First-principles data

NpNiTbO6 in P-31c, No. 163 | r2SCAN+U shifted to the HSE06 gap | refractive index at long wavelengths: 2.21 | electronic permittivity: 4.87 | refractive index at 589 nm: 2.32 | birefringence at long wavelengths: 0.117 | birefringence at 589 nm: 0.145 | onset of direct absorption at 1 per μm: 2.56 eV
NbNi2Zn in Fm-3m | r2SCAN meta-GGA | mean Bader basin volume (Nb): 13.2 Å³ | mean Bader basin volume (Ni): 13.2 Å³ | mean Bader basin volume (Zn): 12.1 Å³
PdIr2Rh9 in P4/mmm, No. 123 | r2SCAN meta-GGA | colour CIELAB (L*): 92 | colour CIELAB (a*): 0.00 | colour CIELAB (b*): 3 | colour CIELAB (C*): 3
CaSnSe2 in P4/mmm | r2SCAN+rVV10 | sunlight absorbed by an opaque piece: 55 % | daylight through a 10 nm film: 24 % | width of hyperbolic range: 0.00 eV | mean interband ε2 from 800 to 2500 nm: 9.6
Bi2MnF8 in C2/m | r2SCAN+U | energy above hull: 44 meV/atom | density: 7.70 g/cm³ | formation energy with spin-orbit coupling: -2.559 eV/atom
Na2ThAs2 in P-3m1 | r2SCAN+rVV10 | electron density of states mass: 2.5 m_e | effective density of conduction states at 300 K: 9.9e+19 per cm³ | distance to the next conduction band: 0.70 eV | hole mass: 1.0 m_e | hole density of states mass: 5.5 m_e | effective density of valence states at 300 K: 3.2e+20 per cm³
ordered Hf0.5Zr0.5B2 in Immm, No. 71 | r2SCAN meta-GGA | nearest neighbours (B–B): 1.82 Å | nearest neighbours (Hf–B): 2.53 Å | nearest neighbours (Zr–B): 2.53 Å
ZrNb2V9 in R-3m | r2SCAN meta-GGA | plasma frequency: 2.12 eV | rms Fermi velocity: 1.54 ×10⁵ m/s | resistivity times mean free path: 19.4 ×10⁻¹⁶ Ω m² | lowest plasma frequency: 1.65 eV | highest plasma frequency: 2.32 eV | resistivity times mean free path along best axis: 16.9 ×10⁻¹⁶ Ω m²
GaNiAg2F8 in P2/m, No. 10 | r2SCAN+U | electron mass (along [101]): 4.4 m_e | electron mass (along b): 5.1 m_e
CuPd5Mg4 in P4/mmm, No. 123 | r2SCAN meta-GGA | interband ε2 (0.5 eV): 69 | interband ε2 (0.75 eV): 36 | interband ε2 (1 eV): 22 | interband ε2 (1.25 eV): 17 | interband ε2 (1.5 eV): 15 | interband ε2 (2 eV): 10
Co3Mg2O8 in P-1, No. 2 | HSE06 hybrid DFT | calculated band gap: 2.53 eV
Al2Cu2Sr in I4/mmm, No. 139 | r2SCAN meta-GGA | quadrupole coupling size (Cu): 2.26 MHz | highest NQR line (Cu): 1.13 MHz | field gradient Vzz (Al): -0.57 ×10²¹ V/m² | field gradient's asymmetry (Al): 0.00 | quadrupole coupling size (Al): 2.00 MHz | highest NQR line (Al): 0.601 MHz
Pt3Ni3Sc2 in Pmmm, No. 47 | r2SCAN meta-GGA | field gradient Vzz (Sc): 0.95 ×10²¹ V/m² | field gradient's asymmetry (Sc): 0.88 | quadrupole coupling size (Sc): 5.05 MHz | highest NQR line (Sc): 0.992 MHz
Ag2Ta4O11 in R-3c | r2SCAN shifted to the HSE06 gap | onset of direct absorption at 1 per μm: 4.43 eV | calculated onset above band gap: 0.30 eV | onset of direct absorption at 10 per μm: 4.57 eV | direct absorption at 589 nm: 0.00 per μm | efficiency of an ideal solar cell 0.5 μm thick by direct absorption: 0.0 %
PaNa3Ge2Se6 in C2/m, No. 12 | r2SCAN+rVV10 | nearest neighbours (Pa–Se): 2.78 Å | nearest neighbours (Ge–Se): 2.82 Å | nearest neighbours (Na–Se): 2.98 Å
AgY2 in Cmcm, No. 63 | r2SCAN meta-GGA | reflectance (450 nm): 52 % | reflectance (550 nm): 52 % | reflectance (633 nm): 51 % | reflectance (650 nm): 51 %
PtPd4MnP in P4/mmm, No. 123 | r2SCAN meta-GGA | states at the Fermi level: 0.26 per eV per atom
MnCu3O6 in Cmmm, No. 65 | r2SCAN+U | bulk modulus: 184 GPa
Co3B in Cmcm, No. 63 | r2SCAN meta-GGA | nearest neighbours (Co–B): 2.03 Å
Ni4MnGe in C2/m, No. 12 | r2SCAN meta-GGA | elastic constant (C11): 279 GPa | elastic constant (C12): 172 GPa | elastic constant (C13): 110 GPa | elastic constant (C22): 248 GPa | elastic constant (C23): 157 GPa | elastic constant (C33): 284 GPa
Ga5IrSc2 in I4/mmm, No. 139 | r2SCAN meta-GGA | states at the Fermi level per eV per atom of its element (Sc 3d): 0.64 | states at the Fermi level per eV per atom of its element (Ir 5d): 0.65 | states at the Fermi level per eV per atom of its element (Ga 4s): 0.065 | states at the Fermi level per eV per atom of its element (Ga 4p): 0.18
Bi2InMg2 in P21/m, No. 11 | r2SCAN+rVV10 | band centre from the Fermi level (filled shells, Bi 6p): -2.31 eV
Ru2CoMn3As3 in Amm2, No. 38 | r2SCAN meta-GGA | magnetisation: 1.05 T | spin polarisation at Fermi level: -41 %
NaBa2CuO4 in P4/mmm | r2SCAN meta-GGA | r2SCAN gap without the coupling: 0.91 eV